DFT results

According to PBEsol, CuBe$_5$ (F$\bar{4}$3m) (at the lattice parameters of Be$_5$Pd) has an electron-phonon coupling constant λ of 0.363 and an electrons' mean free path at 300 K of 14.29 nm.
According to PBEsol, AlRuSc$_2$ (Fm$\bar{3}$m) (at the lattice parameters of Sc$_2$RuCo) has an electron-phonon coupling constant λ of 0.327 and an electrons' mean free path at 300 K of 6.832 nm.
According to r2SCAN, InTi$_2$C (P6$_3$/mmc) (+3.6% biaxial strain parallel to (10$\bar{1}$0), zero out-of-plane strain) has an electron-phonon coupling constant λ of 0.148 and an electrons' mean free path at 300 K of 15.43 nm.
At the PBEsol level, WTa$_3$ (Immm) shows an electron-phonon coupling constant λ of 0.521 and an electrons' mean free path at 300 K of 6.684 nm.
According to r2SCAN, InAgAu$_4$ (C2/m) has an electron-phonon coupling constant λ of 0.430 and an electrons' mean free path at 300 K of 12.09 nm.
According to PBEsol, MgLu2Ag (Fm-3m) (remark: doubtful: two programs disagree under PBEsol) has an electron-phonon coupling constant λ of 0.514.
At the r2SCAN level, W$_3$VCN$_3$ (Amm2) shows an electron-phonon coupling constant λ of 0.526 and an electrons' mean free path at 300 K of 5.646 nm.
According to r2SCAN, GaInPdRu (Pmmm) has an electron-phonon coupling constant λ of 0.449 and an electrons' mean free path at 300 K of 10.13 nm.
According to r2SCAN, WTiGe$_2$Si$_2$ (C2) has an electron-phonon coupling constant λ of 0.375 and an electrons' mean free path at 300 K of 5.902 nm.
According to PBEsol, V$_4$NbZr (F$\bar{4}$3m) (remark: doubtful) has an electron-phonon coupling constant λ of 1.125 and an electrons' mean free path at 300 K of 1.005 nm.
According to r2SCAN, Ga$_2$NP (P3m1) (under biaxial strain of +2.4% in the (10$\bar{1}$0) plane) (remark: doubtful) has an electron-phonon coupling constant λ of 0.127 and an electrons' mean free path at 300 K of 34.82 nm.
According to PBEsol, C54 titanium disilicide (Fddd) has an electron-phonon coupling constant λ of 0.267 and an electrons' mean free path at 300 K of 12.53 nm.
At the PBEsol level, ordered Hf$_{0.5}$Ti$_{0.5}$Zn (Fm$\bar{3}$m) (remark: doubtful) shows an electron-phonon coupling constant λ of 0.079 and an electrons' mean free path at 300 K of 19.11 nm.
According to PBEsol, WNb$_2$Si$_6$ (C222) (at the lattice parameters of V$_2$WSi$_6$) has an electron-phonon coupling constant λ of 0.322 and an electrons' mean free path at 300 K of 8.658 nm.
According to r2SCAN, Ta$_2$TiGe$_2$Si$_4$ (C222) has an electron-phonon coupling constant λ of 0.251 and an electrons' mean free path at 300 K of 16.14 nm.
According to r2SCAN, IrTaSi$_2$ (Pmc2$_1$) has an electron-phonon coupling constant λ of 0.466 and an electrons' mean free path at 300 K of 4.474 nm.
At the PBEsol level, ordered Hf$_{0.5}$Zr$_{0.5}$Si (Amm2) (at the lattice parameters of HfZrGa$_2$) shows an electron-phonon coupling constant λ of 0.176 and an electrons' mean free path at 300 K of 15.46 nm.
At the r2SCAN level, ScLaNi4 (F-43m) shows an electron-phonon coupling constant λ of 0.215 and an electrons' mean free path at 300 K of 6.761 nm.
According to r2SCAN, BaSrZnGe (Amm2) (on the lattice of BaSrSnGe) (remark: doubtful) has an electron-phonon coupling constant λ of 1.181 and an electrons' mean free path at 300 K of 1.536 nm.
According to r2SCAN, A15 AuZr$_3$ (Pm$\bar{3}$n) has an electron-phonon coupling constant λ of 0.620 and an electrons' mean free path at 300 K of 3.400 nm.
At the PBEsol level, YMg$_2$Sr (Fm$\bar{3}$m) (remark: doubtful: two programs disagree under PBEsol) shows an electron-phonon coupling constant λ of 0.464.
According to r2SCAN, V3MoSi2Ge2 (Pmm2) has an electron-phonon coupling constant λ of 0.502 and an electrons' mean free path at 300 K of 3.869 nm.
According to r2SCAN, Pt$_3$Au (Pmmm) (at the lattice parameters of RhPt$_3$) has an electron-phonon coupling constant λ of 0.372 and an electrons' mean free path at 300 K of 8.820 nm.
According to PBEsol, ZrSe (Cmcm) has an electron-phonon coupling constant λ of 0.403 and an electrons' mean free path at 300 K of 10.19 nm.
According to PBEsol, RuMo$_2$Ti (Immm) (at the lattice parameters of TiV$_2$Ru) has an electron-phonon coupling constant λ of 0.441 and an electrons' mean free path at 300 K of 9.719 nm.
At the PBEsol level, TiTaC$_2$ (Pmmn) shows an electron-phonon coupling constant λ of 0.480 and an electrons' mean free path at 300 K of 7.166 nm.
According to PBEsol, Pt3In (Cmmm) has an electron-phonon coupling constant λ of 0.236 and an electrons' mean free path at 300 K of 10.61 nm.
According to r2SCAN, InCuAgHf (F$\bar{4}$3m) (remark: doubtful: two programs disagree under PBEsol) has an electron-phonon coupling constant λ of 0.347.
At the r2SCAN level, NbTaHfSi$_6$ (P2) shows an electron-phonon coupling constant λ of 0.254 and an electrons' mean free path at 300 K of 16.42 nm.
At the PBEsol level, half-Heusler CuMgSb shows an electron-phonon coupling constant λ of 0.135 and an electrons' mean free path at 300 K of 22.89 nm.
At the r2SCAN level, GaAlNAs (R3m) (+3.6% shear strain between [0001] and [11-20]) (remark: doubtful) shows an electron-phonon coupling constant λ of 0.242 and an electrons' mean free path at 300 K of 12.20 nm.
At the r2SCAN level, PdMoHf$_2$ (Fm$\bar{3}$m) shows an electron-phonon coupling constant λ of 0.144 and an electrons' mean free path at 300 K of 16.98 nm.